DFT results

We ran r2SCAN-D4//ωB97X-D3(BJ) on the gas-phase dissociative ionization e⁻ + In(MeCp) → In + MeCp⁺ + 2 e⁻ (remark: not checked against measurements; a ground state's spin is unsure) and found that its thermochemical threshold energy at 0 K is 10.82 eV.
We ran HSE06 on r2SCAN geometries on an O atom (bonded to 1 In and 2 Ga; 2.70 Å from the defect) at an O vacancy holding two H (charge +2; as one H on metal and a hydroxyl; the missing O was bonded to 1 In, 2 Ga and 1 Zn; nearest metals Zn at 1.8 Å, In at 2.0 Å, Ga at 2.4 Å, Ga at 2.8 Å and Ga at 3.2 Å) in amorphous InGaZnO_x (In/Ga/Zn molar ratio 1/2/1) (remark: such values missed their lab check; a learned potential made the glass; includes a lasting rearrangement of the glass) and found that its quadrupole coupling C_Q of ¹⁷O is 5.65 MHz.
We ran r2SCAN+rVV10 on the reaction [C8H17S]* + HfCl4 → Cl* + [C8H17S]HfCl3 at a full inhibitor layer of 1-octanethiol (bound by OctSH → C8H17S* + ½ H2; 6.1 per nm²), less one molecule per cell, on pristine Cu(111) (1.48 nm² cell) (remark: not checked against measurements; the separated products may be too high) and found that its reaction energy (from the separated reactants to the separated products) is 1.39 eV.
We ran r2SCAN+rVV10 on Sr2TiO4 in the Ruddlesden-Popper structure ((001) film at -1% biaxial strain, space group I4/mmm, the ideal Ruddlesden-Popper cell's axes a ≤ b) (remark: this method missed its lab check; r2SCAN+rVV10 missed a lab check of how strain shifts anatase's soft mode) and found that its soft-mode frequency along a is 166 cm-1, its soft-mode frequency along b is 166 cm-1, its soft-mode frequency along c is 220 cm-1, its soft-mode share of the ionic permittivity along a is 0.51, its soft-mode share of the ionic permittivity along b is 0.51 and its soft-mode share of the ionic permittivity along c is 0.31.
We ran transition-state theory on optB88-vdW//r2SCAN+rVV10 on the reaction BuPO3H2 → O2P(OH)Bu* + H* (by O-H scission; BuPO3H2 = butylphosphonic acid) on bare C54-TiSi2(001) (1.57 nm² cell, gas at 10 Pa) (remark: r2SCAN+rVV10 missed its lab check on sticking probabilities; other bonds change too; the slab has a lower form) and found that its log10 of the reverse rate constant in s⁻¹ (250 °C) is 7.7.
When a free-standing [10-10] nanowire (d = 0.83 nm) of WC (P-6m2) (26 atoms per repeat, as W13C13) is calculated with r²SCAN (remark: magnetic here, unlike the bulk, perhaps spuriously), the mean change in bond length on relaxing from the ideal cut is -3.1 % and the largest distance between nuclei across the wire is 7.4 Å.
When the cleavage of the Si–O bond by aqueous OH⁻ in the Si(OH)3-OSi(OH)3 cluster model of SiO2 (no further explicit waters, etchant at 1 mol/L, associative path) is calculated with DLPNO-CCSD(T)/CBS//B3LYP-D4 plus ωB97M-V/SMD solvation (remark: this method missed its lab check; with so few waters the separated reactants lie too high, so the etchant seems too reactive), the Gibbs energy of the reactant complex relative to the separated reactants (25 °C) is -64.8 kJ/mol, the Gibbs energy of the first transition state relative to the separated reactants (Si-O forms and H transfer, 25 °C) is -23.5 kJ/mol, the Gibbs energy of the intermediate relative to the separated reactants (adduct, 25 °C) is -51.9 kJ/mol, the Gibbs energy of the second transition state relative to the separated reactants (Si-O breaks, 25 °C) is -29.5 kJ/mol and the Gibbs energy of the product complex relative to the separated reactants (25 °C) is -52.1 kJ/mol.
We ran HISS on an O vacancy with added 2 H near the interface of amorphous Al2O3 on amorphous InGaZnO4 (2.4 Å into the amorphous InGaZnO4 from interface 1) (remark: one site in one model; shallow levels aren't counted; the passivant doesn't stay bonded at the defect; a nearby site is lower; a lower state of another sort isn't counted; includes a wider rearrangement of the stack) and found that its stable charge with the Fermi level at the VBM of amorphous InGaZnO4 is 4 e and its stable charge with the Fermi level at the CBM of amorphous InGaZnO4 is 2 e.
When a Zn atom (bonded to 4 O at 1.91 to 2.06 Å) in amorphous oxide of In and Zn in the atomic ratio 1:3 (defect-free, quenched sample 1) is calculated with r2SCAN with semicore states (remark: such values missed their lab check; a learned potential made the glass), the quadrupole coupling C_Q of ⁶⁷Zn is -22.5 MHz.
When CCHCCH2O adsorbed on Ru(10-11) is calculated with r2SCAN+rVV10//rev-vdW-DF2 (remark: the same calculation in rev-vdW-DF2 missed its lab check), the formation energy (against CH4(g), H2O(g) and H2(g)) is 3.66 eV.
When a (100) slab in vacuum with 8 cation layers cleaved from bulk rock-salt MgO (space group Fm-3m) (2×2 cell, with 2 HCl taken up on each face per 35 Å² cell) is calculated with one-shot HSE06 on r2SCAN+rVV10 orbitals and geometries (remark: not checked against measurements; sensitive to the arrangement of H; the k-mesh can miss a band edge), the electron affinity (from the bulk band edge, face with the higher vacuum level) is 3.92 eV and the electron affinity (from the bulk band edge, face with the lower vacuum level) is 2.28 eV.
When the gas-phase reaction SiMe3(NEtMe) → SiHMe3 + MeN=CHMe is calculated with transition-state theory on ωB97M(2)//PBE0-D3(BJ) (remark: not checked against measurements), the log10 of the high-pressure rate constant in s⁻¹ (200 °C) is -23.2, the log10 of the high-pressure rate constant in s⁻¹ (300 °C) is -16.8 and the log10 of the high-pressure rate constant in s⁻¹ (400 °C) is -12.3.
We ran HSE06-D3(BJ)//r2SCAN+rVV10 on the reaction [C8H17S]* + Mo(CO)6 → [C8H17S]Mo(CO)5* + CO at a full inhibitor layer of 1-octanethiol (bound by OctSH + OH* → C8H17S* + H2O; 4.5 per nm²), less one molecule per cell, on amorphous Al2O3 with 7.2 OH per nm² (1.11 nm² cell) (remark: not checked against measurements; an unconfirmed saddle; one patch of a glass that a learned potential made; the slab has a lower form) and found that its transition-state energy (relative to the separated reactants) is 2.19 eV and its activation barrier (from the adsorbed state) is 2.70 eV.
When an O atom (bonded to 2 In and 2 Zn; 2.83 Å from the defect) at an O vacancy holding two H (charge +2; as one H on metal and a hydroxyl; the missing O was bonded to 3 In and 1 Zn; nearest metals In at 2.1 Å, In at 2.1 Å, In at 2.6 Å, Zn at 2.7 Å and In at 3.6 Å) in amorphous InGaZnO_x (In/Ga/Zn molar ratio 5/1/3) is calculated with LAK on r2SCAN geometries (remark: such values missed their lab check; a learned potential made the glass; includes a lasting rearrangement of the glass), the quadrupole coupling C_Q of ¹⁷O is 2.29 MHz.
We ran HSE06 on r2SCAN geometries on an O atom (bonded to 2 In and 1 Zn; 3.90 Å from the defect) at interstitial H (charge -1; as a hydroxyl; nearest metals Zn at 2.6 Å, In at 2.6 Å, In at 2.7 Å, Ga at 3.0 Å and In at 3.4 Å) in amorphous InGaZnO4 (cooled at 270 K/ps) (remark: such values missed their lab check; a learned potential made the glass; metals trap two of the electrons, and in HSE06 such forms are almost never as stable as charge +1) and found that its quadrupole coupling C_Q of ¹⁷O is 5.17 MHz.
We ran LAK + Boltzmann transport with a constant mean free path on BaSn5 (P6/mmm) (r2SCAN structure) (remark: the same calculation in r2SCAN missed its lab check; so anisotropic that a polycrystal's value can lie far from the mean) and found that its ordinary weak-field Hall coefficient at 295 K (negative if electron-like) (field along a) is 1.15 ×10⁻¹⁰ m³/C, its ordinary weak-field Hall coefficient at 295 K (negative if electron-like) (field along c) is -0.264 ×10⁻¹⁰ m³/C and its ordinary weak-field Hall coefficient at 295 K (negative if electron-like) (averaged over directions) is 0.676 ×10⁻¹⁰ m³/C.